Calculated properties

| Compound | System | Functional | Remark | Result |
|---|---|---|---|---|
| silanol-terminated SiO$_2$ (α-cristobalite, (101) face) with 4.9 single ≡Si–OH sites per nm² | Ga atom (in C4H11GaN2; bonded to 2 N, and to 2 O of the surface) of the adsorbed product of the step O-Ga(NMe2)2* + H → O-Ga(NMe2)(NMeCH2)* + H2 (earlier: Ga(NMe2)3 monomer binds at O-H and loses NMe2 as HNMe2), adsorbed at a surface density of 0.61 × 10¹⁴ per cm² | HSE06 ΔSCF on r2SCAN+rVV10 geometries | not checked against measurements; the product may have lower forms | core-level Ga 2p3/2 binding-energy shift (relative to Ga bonded to 3 N in gaseous Ga(NMe2)3) 1.02 eV |
| bare (10-10) face of GaN | surface Ga atom (bonded to H and 3 N; 0.1 Å above the adsorbate-free surface's top heavy atom) beside reacted SiH3(NiPr2) (split into C6H16NSi (on Ga and N) and H (on Ga)), adsorbed at a surface density of 1.01 × 10¹⁴ per cm² | PBEsol ΔSCF on r2SCAN+rVV10 geometries | its lab check passed, but had no case like this; other products may be lower | core-level Ga 2p3/2 binding-energy shift (relative to the substrate's own line) 0.44 eV |
| am-InGaZnO$_4$ with a surface OH concentration of 6.9 per nm² | surface Ga atom (bonded to 5 O; 4.4 Å below the adsorbate-free surface's top heavy atom) beside intact adsorbed Pt(MeCp)Me3, adsorbed at a surface density of 0.86 × 10¹⁴ per cm² | HSE06 ΔSCF on r2SCAN+rVV10 geometries | its lab check passed, but had no case like this; one small patch, and a learned potential made the glass; the surface is metastable, as it has a lower form; partly dissociated, with a bond stretched by over 18%; a bond of the surface opens | core-level Ga 2p3/2 binding-energy shift (relative to the substrate's own line) 0.35 eV |